compound; space group; case; method; remark; result; experiment
Br₂ClK₃; P3̄m1; -; r2SCAN; without LO-TO splitting; highest Γ-point phonon frequency 168 cm⁻¹; -
Al₄AsNP₂; R3m; -; LDA; -; volume per atom 17.9 Å^3/atom; -
Ge3Se4O2; P1; -; PET-OMAD-S (machine-learned potential); -; volume per atom 22.6 Å^3/atom; -
CuNbNi₆; Cmmm; -3% biaxial strain parallel to (001), zero out-of-plane strain; r2SCAN; without LO-TO splitting; highest Γ-point phonon frequency 323 cm⁻¹; -
Hf₄S₆Se₄Sn; P3m1; -; r²SCAN+D3(BJ); -; E_form -1.51 eV atom⁻¹; -
MgRuSn; Pmmm; -; SCAN; -; volume per atom 20.0 Å^3/atom; -
InP₂Sb₂Tl₃; C2; -; HSE06; -; volume per atom 31.4 Å^3/atom; -
NiAs-type AlAs; P63/mmc; +2.4% biaxial strain in the (0001) plane; HSE06; -; calculated band gap 0.00 eV; unstrained AlAs (zincblende, F-43m): band gap 2.15 eV (300 K, indirect)
BaLiNaO₄Sn; I4̄; -; PBEsol; -; "average high-frequency dielectric constant 3.703; zero-frequency electronic refractive index (directional average) 1.924; refractive index difference n_e − n_o 0.024"; -
HgMg₄Te₆Zn; P3m1; -; SevenNet-l3i5 (machine-learned potential); -; volume per atom 34.2 Å^3/atom; -
aluminum orthoniobate; Cmmm; under uniaxial strain of -3% in the [100] direction; DD-PBE0; -; calculated band gap 3.45 eV; -
BaBi₂S₅Sr; Cm; -; PBEsol; -; volume per atom 28.6 Å^3/atom; -
ordered Ga₀.₅Al₀.₅N; P3m1; ε_biax = -1.2% in the (101̄0) plane; BEEF-vdW; -; "ΔE vs. the undeformed cell 3.952 meV per atom; mean in-plane normal stress in the tension-positive convention -4.735 GPa"; -
ordered KYSe₁.₅S₀.₅; Cm; -; PBEsol; doubtful: it relaxed to a cell whose proportions differ from the given one's by over 8%; "average high-frequency dielectric constant 5.435; zero-frequency electronic refractive index (directional average) 2.331"; -
Na2CuPS4; I-4; -; HSEsol; -; "Hill-averaged shear modulus G_H 9.80 GPa; E_VRH 26.95 GPa; elastic constant C11 71.35 GPa; elastic constant C12 29.65 GPa; elastic constant C13 35.91 GPa; elastic constant C33 31.80 GPa"; -
AlRh₂Ti; I4/mmm; -; r2SCAN; -; "ρ 8.307 g/cm³; nearest-neighbor distance averaged over all atoms 2.640 Å; unit-cell edge length a 4.133 Å; cell parameter along the c axis 6.569 Å; mean bond length between the Rh site and its 12 nearest neighbours 2.734 Å"; -